First-principles data

Crystal	System	Theory	Remark	Most negative segregation energy among the sites, from the most stable site in bulk Ir (negative = attractive) [eV]
B at the Σ9 (114)[11̄0] symmetric tilt boundary in face-centred cubic Ir	0.8 solute atoms per nm²	r2SCAN	this method missed its lab check; a lower structure may exist	-1.68